DFT results

amorphous InGaZnO_x (In/Ga/Zn molar ratio 4/2/3), Zn atom (bonded to 5 O; to 4 O without the defect; 3.64 Å from the defect) at interstitial H (charge -1; as H on metal; nearest metals In at 1.7 Å, In at 2.1 Å, Zn at 2.9 Å, Ga at 3.0 Å and In at 3.1 Å)
functional: LAK on r2SCAN geometries
remark: such values missed their lab check; a learned potential made the glass; usually not the lowest form at this charge
zinc-67 quadrupolar coupling C_Q: 20.4 MHz

elementary step CO2* + * → CO* + O* on CoSi2(111) with Si termination
functional: optB88-vdW//rev-vdW-DF2
remark: not checked against measurements
energy of reaction with all species adsorbed separately: -0.30 eV

F on O's site in amorphous InGaZnO4 of low density (4.75 g/cm³), mean over sites
functional: DD-PBE0
remark: a learned potential made the glass; not checked against measurements; some of its traps are shallow in r2SCAN, and may ionise in a larger cell
(+1/-1) thermodynamic transition level below the conduction band edge: 0.25 eV

zinc-blende SiGe, interstitial carbon (C_i), an ordered alloy, net spin 0 μB at charge 0 and 1 μB at charge -1
functional: DFT-HSE06
ΔQ (0/-1): 2.42 amu^½ Å
max. atomic displacement, 0/-1: 0.26 Å

one W adatom on free-standing monolayer 1H-MoS2 with three vacant S columns around one ring
functional: r2SCAN+rVV10
remark: not checked against measurements; may not be converged; leaving the opening costs more
out-of-plane migration barrier through the layer from the landing site: 2.32 eV

diamond cubic Si (Fd-3m), Zn on Si's site next to Zn on Si's site, charge 0, spin 1, about D3d symmetry, nucleus: Si with 4 Si at 2.36 Å, 3.83 Å from the atom with the most spin, mean of 6 alike
functional: DD-PBE0 on HSE06 geometries
remark: the ground state is unsure; probably depends on the cell's size
net unpaired spin inside the atomic Voronoi polyhedron: 0.014 electrons

normal In-O bond near the amorphous SiO2/amorphous InGaZnO4 interface (model 2), 0.4 Å into the amorphous SiO2 from interface 1, total charge 0, reaction: among the atoms of In-O + HCl, a step that breaks In-O, In-O and In-O and forms In-O, In-O, In-Cl and Zn-O
functional: RPBE
remark: one path at one site in one model; a more direct path may be much lower; an end point may not be fully relaxed; may include a change elsewhere in the stack; not checked against measurements
energy barrier from the initial state to the transition state: 0.50 eV
backward barrier: 0.64 eV

Ru(CH3C(O)CHC(CH2)O)(acac)2 adsorbed on Ru(0001) precovered with 15.7 Si per nm², 1.59 nm² cell, acac: acetylacetonate
functional: rev-vdW-DF2
remark: this method missed its lab check on clean surfaces; close to its periodic image, so may depend on the cell's size; the search may have missed a lower arrangement of the layer; it binds differently on the clean surface
ΔE_ads relative to the clean surface (positive = weaker adsorption): 1.24 eV

clean (110) facet of W, inhibitor layer of 1,3-diisopropylimidazol-2-ylidene (bound by IiPr → C9H15N2* + ½ H2), 1.48 nm² cell
functional: optB88-vdW//r2SCAN+rVV10
remark: r2SCAN+rVV10 missed its lab check on layers' densities and losses
reaction energy per added molecule from 0 to 0.7 per nm²: -3.24 eV
reaction energy per added molecule from 0.7 to 1.3 per nm²: -3.12 eV
reaction energy per added molecule from 1.3 to 2 per nm²: -1.32 eV

GaN, interstitial hydrogen (H_i), charge -1, atom: N with 4 Ga at 1.91 to 1.97 Å, 2.4 Å from the defect
functional: PBEsol ΔSCF on r2SCAN geometries
remark: such values missed their lab check
N 1s core-level shift relative to the perfect crystal: -0.78 eV

formation of surface-bound Al(Me-amd) and CH3CH(CH2)CH3 species from adsorbed Al(CH3CH(CH2)CH3)(Me-amd) on the Al/Sc-terminated Al3Sc(111) facet, Me-amd: N,N'-dimethylacetamidinate
functional: r2SCAN+rVV10//rev-vdW-DF2
remark: this method puts whole depositions too far uphill
energy of reaction with all species adsorbed separately: 0.32 eV

polar orthorhombic (Pca21) ZrO2 with Ba on 6.25% of the cation sites and compensating vacancies on 3.12% of the O sites, stress-free, one quasi-random Zr30Ba2O62 cell
functional: DFT (LDA)
remark: not checked against measurements
B_VRH: 189 GPa
VRH shear modulus: 94 GPa

clean (111) facet of Cu, butyl(dimethylamino)dimethylsilane adsorbed, 1.48 nm² cell
functional: transition-state theory on rev-vdW-DF2//r2SCAN+rVV10
remark: this method missed its lab check on desorption
E_a(molecular desorption, 250 °C) in the Arrhenius rate law: 0.90 eV
log10 of the rate constant for non-dissociative desorption in s⁻¹ at 150 °C: 8.6
log10 of the rate constant for non-dissociative desorption in s⁻¹ at 250 °C: 10.7
log10 of the rate constant for non-dissociative desorption in s⁻¹ at 350 °C: 12.0
log10 of the rate constant for non-dissociative desorption in s⁻¹ at 450 °C: 13.0

isolated neutral As–Sr diatomic system, lowest electronic state found, relative to the separate atoms
functional: scalar-relativistic r2SCAN
remark: not checked against measurements
E_int at R = 0.3 Å: 8051.1 eV
E_int at R = 0.35 Å: 5434.9 eV
E_int at R = 0.4 Å: 3778.4 eV
E_int at R = 0.45 Å: 2696.7 eV
E_int at R = 0.5 Å: 1992.8 eV
E_int at R = 0.6 Å: 1103.9 eV

B2 AlRu, nickel incorporated on the ruthenium sublattice (NiRu)
functional: DFT-PBEsol
remark: not checked against measurements
defect relaxation volume: -2.6 Å³
slope of the defect formation energy versus biaxial strain in the (001) plane (tensile positive): 37 meV/%
∂E_form/∂ε for [100] uniaxial loading with free lateral relaxation, tensile strain positive: 13 meV/%

C54 TiSi2 (Fddd), (001) top surface, current in that plane and perpendicular to [110], single crystal with fully diffuse surfaces, with a the shortest axis and c the longest
functional: r2SCAN + a Boltzmann size-effect model
remark: not checked against measurements; its bulk resistivity comes from a calculation that missed its lab check
resistivity of a 5 nm wide square wire at 295 K: 30.7 μΩ cm
resistivity of a 10 nm wide square wire at 295 K: 20.7 μΩ cm
resistivity of a 20 nm wide square wire at 295 K: 15.5 μΩ cm

bare (100)-oriented TiN surface, ordered monolayer of the alkyne C6H10 (R-C≡CH → RCC* + ½ H2, R = butyl), 3.2 molecules per nm², 2 per cell
functional: r2SCAN+rVV10 on rev-vdW-DF2 geometries
remark: not checked against measurements
reaction energy per molecule relative to the uncoated surface and gas-phase molecules (negative = favorable): -0.88 eV
substrate workfunction (WF) before SAM deposition: 2.79 eV

gas-phase reaction B(NEtMe)3 → BH(NEtMe)2 + MeN=CHMe
functional: r2SCAN-D4//PBE0-D3(BJ)
remark: not checked against measurements
enthalpy of activation at 298 K (one step): 268.3 kJ mol⁻¹

a vacancy of S in free-standing monolayer 1T-HfS2
functional: dielectric-dependent range-separated hybrid r2SCAN
remark: a shallow level, mostly set by the cell's size; depends on the cell's size; such values missed their lab check
(+2/+1) thermodynamic transition level above the valence band edge: 2.01 eV
(+2/+1) thermodynamic transition level below the conduction band edge: 1.04 eV
Fermi-level position of the +2/+1 charge-state transition, with the vacuum level as zero: -5.48 eV
(+1/0) thermodynamic transition level above the valence band edge: 2.37 eV
(+1/0) thermodynamic transition level below the conduction band edge: 0.68 eV
Fermi-level position of the +1/0 charge-state transition, with the vacuum level as zero: -5.12 eV

hydroxylated low-cristobalite SiO2(101) with 4.9 non-geminal silanols per nm², etch step (*O)2(*S)SiF + HF(g) → (*O)(*S)SiF2 + *OH (HF breaking the Si-O back bond; S in place of one of the site's O neighbours), 1.63 nm² cell
functional: HSE06-D3(BJ)//r2SCAN+rVV10
remark: not checked against measurements
E_ads of the reactant prior to reaction (more negative = stronger binding): -0.69 eV
energy of the product relative to the separated reactants: 0.18 eV
reaction energy relative to the separated reactants, at the most favorable site found: -0.21 eV

the gas-phase dissociative electron attachment e⁻ + ZrI → Zr + I⁻
functional: PBE0-D3(BJ)//ωB97X-D3(BJ)
remark: not checked against measurements; a ground state's spin is unsure; an atom's spin-orbit lowering may be too small
0 K thermochemical threshold energy: 0.66 eV

diamond (C), interstitial lithium (Li_i), charge +1, no free-carrier scattering, 1e20 defects/cm³
functional: r2SCAN + T-matrix and Boltzmann transport
remark: this method missed its lab check on dopants that give free carriers
average inverse relaxation time for phonon-defect scattering at 4 THz: 0.051 ns⁻¹
average inverse relaxation time for phonon-defect scattering at 6 THz: 0.27 ns⁻¹
average inverse relaxation time for phonon-defect scattering at 8 THz: 0.93 ns⁻¹
average inverse relaxation time for phonon-defect scattering at 12 THz: 6.0 ns⁻¹
average inverse relaxation time for phonon-defect scattering at 16 THz: 28 ns⁻¹
average inverse relaxation time for phonon-defect scattering at 24 THz: 86 ns⁻¹

initially bare rutile TiO2(110), after replacing 3.5 O per nm² by 2 Br each, reaction O(surface) + Br2(g) → 2 Br(surface) + 1/2 O2(g), 1.15 nm² cell
functional: r2SCAN+rVV10
remark: not checked against measurements; sensitive to the slab's thickness
average reaction energy from zero to this coverage: 0.56 eV

splitting of C2H2* into 2 CH* on the silicon-terminated (210) plane of TiSi (b the shortest axis, a the longest)
functional: RPBE//rev-vdW-DF2
remark: not checked against measurements
energy of reaction with all species adsorbed separately: 0.45 eV